Simulation summary

According to r2SCAN meta-GGA, Mn$_2$CuGe [P4/mmm, No. 123] has a density of 7.792 g/cm³, a mean distance to the nearest neighbour of 2.638 Å, a lattice constant a of 3.768 Å, a lattice constant c of 3.692 Å and a mean distance from the Mn site to its 12 nearest neighbours of 2.647 Å.